DFT results

ZrSn2S2Se4 in C2/m was studied in rVV10, where its wavenumber of the lowest-lying optical phonon at the Brillouin zone centre (negative if imaginary) equals 23.30 cm^-1.
NaRa2O6Br in Fm-3m was studied in hybrid DFT (HSE06), where its K0 equals 83 GPa.
Within DFT (PBEsol), SrGeF6 in Fm-3m (-2.4% biaxial strain in the (111) plane) is found to have an elastic strain energy of 2.458 meV/atom and a mean in-plane normal stress in the tension-positive convention of -0.879 GPa.
Cd3Hg3Se2Te4 in Cm (uniaxial strain ∥ [010]: +2.4%, transverse dimensions constant) was studied in DFT (r2SCAN), where its average nearest-neighbor distance equals 2.764 Å, its d_min(Se–first shell) equals 2.680 Å and its maximum first-shell bond length around selenium equals 2.735 Å.
Sn2TiSe4Te2 in C2/m was studied in optB86b-vdW (remark: doubtful: it includes the strain energy of another functional's geometry), where its ΔEf equals -0.49 eV atom⁻¹.
Within DFT (r2SCAN), Ba2Br5 in Ibam (-0.75% biaxial strain in the (001) plane) is found to have a maximum first-shell bond length around bromine of 3.906 Å and an ε⊥ (normal to the (001) plane) of 0.296 %.
Within DFT (PBEsol), KBa2TaO5 in Immm is found to have a calculated smallest direct gap of 3.355 eV.
Within PET-MAD-S 1.6 (machine-learned potential), TiVMo6 in P4/mmm is found to have a cell volume per atom of 15.4 Å^3/atom.
Within r2SCAN0, KPtO6I in P312 ((11-20) biaxial strain, ε = +1.5%) is found to have a calculated smallest direct gap of 4.870 eV.
Within hybrid DFT (HSE06), ScGaAlN3 in I4mm (under 10 GPa pressure) is found to have a calculated VBM–CBM gap of 1.90 eV.
Mg2Zn2SSe3 in P3m1 (+2% uniaxial deformation along [11-20]) was studied in DFT (PBEsol) (remark: without LO-TO splitting), where its highest optical phonon frequency at Γ equals 364 cm^-1.
Hf2Mn3Ga in R-3m ((0001) biaxial strain, ε = +0.5%) was studied in DFT (r2SCAN), where its calculated VBM–CBM gap equals 0.00 eV.